HSE06 on r2SCAN geometries predicts that a Ga atom (bonded to 5 O at 1.91 to 2.07 Å) in a-InGaZnO (In:Ga:Zn = 2:1:1) (defect-free, quenched sample 1) (remark: such values missed their lab check; a learned potential made the glass) has a gallium-71 quadrupolar coupling C_Q of 13.9 MHz.
r2SCAN ΔSCF gives a complex of O-site F and O-site C in monoclinic Ga₂O₃ (charge +1, on the O site with 3 Ga at 1.84 to 1.94 Å, atom: Ga with 4 O at 1.93 to 2.24 Å, 1 C at 1.95 Å and 1 F at 2.26 Å, 2.0 Å from the defect) (remark: such values missed their lab check, which had only other elements) a gallium 2p core-electron binding energy minus its value at the same site in the defect-free lattice of 0.26 eV, a Ga 2p core-level shift with respect to the site-averaged pristine bulk value of 0.22 eV, an initial-state contribution to the Ga 2p core-level shift relative to the same site in the perfect crystal of 0.51 eV and a final-state contribution to the Ga 2p core-level shift relative to the same site in the perfect crystal of -0.25 eV.